Computed values

Calculations on K at the Na position (KNa) in double perovskite LaNaCs2Cl6 (site fraction 1/4) with DFT-r2SCAN yield a substitutional energy of 0.24 eV.
With MS-B86bl, we obtain for a (11-20)-oriented Au2InSb surface (space group P-6m2) (8.6-Å-thick slab) (remark: doubtful) an electronic DOS in a window of about ±0.2 eV centered on the Fermi energy of 0.496 states/eV per atom.